Simulation summary

formula; space group; method; result
Sr2AgBi; P4/mmm; r²SCAN+rVV10; "strontium 4d density of states at the Fermi energy per eV per strontium atom 0.21; silver 4d density of states at the Fermi energy per eV per silver atom 0.009; bismuth 6s density of states at the Fermi energy per eV per bismuth atom 0.015; bismuth 6p density of states at the Fermi energy per eV per bismuth atom 0.48"
Na3Pd3In2; P-62m; r2SCAN; "palladium 4d density of states at the Fermi energy per eV per palladium atom 0.20; indium 5s density of states at the Fermi energy per eV per indium atom 0.055; indium 5p density of states at the Fermi energy per eV per indium atom 0.75"
BaAg5Ga7; Imm2; r2SCAN; "barium 5d density of states at the Fermi energy per eV per barium atom 0.38; silver 4d density of states at the Fermi energy per eV per silver atom 0.049; gallium 4s density of states at the Fermi energy per eV per gallium atom 0.074; gallium 4p density of states at the Fermi energy per eV per gallium atom 0.25"
Sc3MgIn2; C2/m; r2SCAN; "scandium 3d density of states at the Fermi energy per eV per scandium atom 1.11; indium 5s density of states at the Fermi energy per eV per indium atom 0.009; indium 5p density of states at the Fermi energy per eV per indium atom 0.17"
SrCoO3; Cmc21; r²SCAN+U; "strontium 4d density of states at the Fermi energy per eV per strontium atom 0.003; cobalt 3d density of states at the Fermi energy per eV per cobalt atom 0.075; oxygen 2p density of states at the Fermi energy per eV per oxygen atom 0.13"
Sr2BiO4; Pbam; r2SCAN; "strontium 4d density of states at the Fermi energy per eV per strontium atom 0.068; bismuth 6s density of states at the Fermi energy per eV per bismuth atom 0.51; bismuth 6p density of states at the Fermi energy per eV per bismuth atom 0.006; oxygen 2p density of states at the Fermi energy per eV per oxygen atom 0.33"
Y4InN2S; P-6m2; r2SCAN; "yttrium 4d density of states at the Fermi energy per eV per yttrium atom 0.66; indium 5s density of states at the Fermi energy per eV per indium atom 0.032; indium 5p density of states at the Fermi energy per eV per indium atom 0.39; nitrogen 2p density of states at the Fermi energy per eV per nitrogen atom 0.044; sulfur 3p density of states at the Fermi energy per eV per sulfur atom 0.049"
La4Zn3Bi8; I-42m; r²SCAN+rVV10; "lanthanum 5d density of states at the Fermi energy per eV per lanthanum atom 0.28; lanthanum 4f density of states at the Fermi energy per eV per lanthanum atom 0.097; zinc 3d density of states at the Fermi energy per eV per zinc atom 0.003; bismuth 6s density of states at the Fermi energy per eV per bismuth atom 0.021; bismuth 6p density of states at the Fermi energy per eV per bismuth atom 0.19"
Hf2Mn3Ge; R-3m; r2SCAN; "hafnium 5d density of states at the Fermi energy per eV per hafnium atom 0.73; manganese 3d density of states at the Fermi energy per eV per manganese atom 0.70; germanium 4s density of states at the Fermi energy per eV per germanium atom 0.013; germanium 4p density of states at the Fermi energy per eV per germanium atom 0.15"
Sc4Pd2InGa; R-3m; r2SCAN; "scandium 3d density of states at the Fermi energy per eV per scandium atom 0.69; palladium 4d density of states at the Fermi energy per eV per palladium atom 0.35; indium 5s density of states at the Fermi energy per eV per indium atom 0.026; indium 5p density of states at the Fermi energy per eV per indium atom 0.57; gallium 4s density of states at the Fermi energy per eV per gallium atom 0.015; gallium 4p density of states at the Fermi energy per eV per gallium atom 0.58"
La3Ni4Ga4; I-43m; r2SCAN; "lanthanum 5d density of states at the Fermi energy per eV per lanthanum atom 0.72; lanthanum 4f density of states at the Fermi energy per eV per lanthanum atom 0.065; nickel 3d density of states at the Fermi energy per eV per nickel atom 0.52; gallium 4s density of states at the Fermi energy per eV per gallium atom 0.015; gallium 4p density of states at the Fermi energy per eV per gallium atom 0.36"
Pd6PtZn; P4/mmm; r2SCAN; "palladium 4d density of states at the Fermi energy per eV per palladium atom 1.34; platinum 5d density of states at the Fermi energy per eV per platinum atom 1.76; zinc 3d density of states at the Fermi energy per eV per zinc atom 0.010"
CaCePt2As2; P-3m1; r2SCAN; "calcium 3d density of states at the Fermi energy per eV per calcium atom 0.12; cerium 5d density of states at the Fermi energy per eV per cerium atom 0.20; cerium 4f density of states at the Fermi energy per eV per cerium atom 3.13; platinum 5d density of states at the Fermi energy per eV per platinum atom 0.17; arsenic 4s density of states at the Fermi energy per eV per arsenic atom 0.014; arsenic 4p density of states at the Fermi energy per eV per arsenic atom 0.25"
Ti3Al; P63/mmc; r2SCAN; "titanium 3d density of states at the Fermi energy per eV per titanium atom 0.62; aluminum 3p density of states at the Fermi energy per eV per aluminum atom 0.11"
YRh2Al5; Immm; r2SCAN; "yttrium 4d density of states at the Fermi energy per eV per yttrium atom 0.57; rhodium 4d density of states at the Fermi energy per eV per rhodium atom 0.44; aluminum 3p density of states at the Fermi energy per eV per aluminum atom 0.34"
SrCu4Si2; Cmmm; r2SCAN; "strontium 4d density of states at the Fermi energy per eV per strontium atom 0.45; copper 3d density of states at the Fermi energy per eV per copper atom 0.11; silicon 3p density of states at the Fermi energy per eV per silicon atom 0.43"
Ca6PdAg5; Cmmm; r2SCAN; "calcium 3d density of states at the Fermi energy per eV per calcium atom 0.80; palladium 4d density of states at the Fermi energy per eV per palladium atom 0.097; silver 4d density of states at the Fermi energy per eV per silver atom 0.029"
La5In4Ge; P4/mmm; r2SCAN; "lanthanum 5d density of states at the Fermi energy per eV per lanthanum atom 0.60; lanthanum 4f density of states at the Fermi energy per eV per lanthanum atom 0.067; indium 5s density of states at the Fermi energy per eV per indium atom 0.040; indium 5p density of states at the Fermi energy per eV per indium atom 0.24; germanium 4s density of states at the Fermi energy per eV per germanium atom 0.041; germanium 4p density of states at the Fermi energy per eV per germanium atom 0.25"
TiRh6Ir; Fm-3m; r2SCAN; "titanium 3d density of states at the Fermi energy per eV per titanium atom 0.36; rhodium 4d density of states at the Fermi energy per eV per rhodium atom 0.70; iridium 5d density of states at the Fermi energy per eV per iridium atom 0.80"
Rh3IrSn4; Pm; r2SCAN; "rhodium 4d density of states at the Fermi energy per eV per rhodium atom 0.39; iridium 5d density of states at the Fermi energy per eV per iridium atom 0.39; tin 5s density of states at the Fermi energy per eV per tin atom 0.056; tin 5p density of states at the Fermi energy per eV per tin atom 0.28"
YAg2Al; Fm-3m; r2SCAN; "yttrium 4d density of states at the Fermi energy per eV per yttrium atom 0.69; silver 4d density of states at the Fermi energy per eV per silver atom 0.054; aluminum 3p density of states at the Fermi energy per eV per aluminum atom 0.37"
Hf3ZrPd2; P4mm; r2SCAN; "hafnium 5d density of states at the Fermi energy per eV per hafnium atom 0.59; zirconium 4d density of states at the Fermi energy per eV per zirconium atom 0.66; palladium 4d density of states at the Fermi energy per eV per palladium atom 0.21"
Hf6CO; C2/m; r2SCAN; "hafnium 5d density of states at the Fermi energy per eV per hafnium atom 0.61; carbon 2p density of states at the Fermi energy per eV per carbon atom 0.12; oxygen 2p density of states at the Fermi energy per eV per oxygen atom 0.039"
TiTa2NbB4; Pmm2; r2SCAN; "titanium 3d density of states at the Fermi energy per eV per titanium atom 0.45; tantalum 5d density of states at the Fermi energy per eV per tantalum atom 0.36; niobium 4d density of states at the Fermi energy per eV per niobium atom 0.45; boron 2p density of states at the Fermi energy per eV per boron atom 0.043"
Ru9Al3B8; P-62m; r2SCAN; "ruthenium 4d density of states at the Fermi energy per eV per ruthenium atom 0.57; aluminum 3p density of states at the Fermi energy per eV per aluminum atom 0.050; boron 2p density of states at the Fermi energy per eV per boron atom 0.069"
Ti4AuZn3; Pmma; r2SCAN; "titanium 3d density of states at the Fermi energy per eV per titanium atom 0.77; gold 5d density of states at the Fermi energy per eV per gold atom 0.094; zinc 3d density of states at the Fermi energy per eV per zinc atom 0.014"
HfPd9Bi2; P4/mmm; r2SCAN; "hafnium 5d density of states at the Fermi energy per eV per hafnium atom 0.45; palladium 4d density of states at the Fermi energy per eV per palladium atom 0.42; bismuth 6s density of states at the Fermi energy per eV per bismuth atom 0.054; bismuth 6p density of states at the Fermi energy per eV per bismuth atom 1.17"
CaPt2Ga2; P4/nmm; r2SCAN; "calcium 3d density of states at the Fermi energy per eV per calcium atom 0.37; platinum 5d density of states at the Fermi energy per eV per platinum atom 0.24; gallium 4s density of states at the Fermi energy per eV per gallium atom 0.068; gallium 4p density of states at the Fermi energy per eV per gallium atom 0.47"
Sc2MgPt2; Immm; r2SCAN; "scandium 3d density of states at the Fermi energy per eV per scandium atom 1.18; platinum 5d density of states at the Fermi energy per eV per platinum atom 0.12"
La4SnSiTe2; P2/m; r²SCAN+rVV10; "lanthanum 5d density of states at the Fermi energy per eV per lanthanum atom 0.12; lanthanum 4f density of states at the Fermi energy per eV per lanthanum atom 0.024; tin 5s density of states at the Fermi energy per eV per tin atom 0.00; tin 5p density of states at the Fermi energy per eV per tin atom 0.24; silicon 3p density of states at the Fermi energy per eV per silicon atom 0.13; tellurium 5s density of states at the Fermi energy per eV per tellurium atom 0.00"
Ba2SrAg3; P4/mmm; r2SCAN; "barium 5d density of states at the Fermi energy per eV per barium atom 1.32; strontium 4d density of states at the Fermi energy per eV per strontium atom 1.04; silver 4d density of states at the Fermi energy per eV per silver atom 0.038"
TiZnInGa; Pmmm; r2SCAN; "titanium 3d density of states at the Fermi energy per eV per titanium atom 0.82; zinc 3d density of states at the Fermi energy per eV per zinc atom 0.008; indium 5s density of states at the Fermi energy per eV per indium atom 0.010; indium 5p density of states at the Fermi energy per eV per indium atom 0.12; gallium 4s density of states at the Fermi energy per eV per gallium atom 0.013; gallium 4p density of states at the Fermi energy per eV per gallium atom 0.11"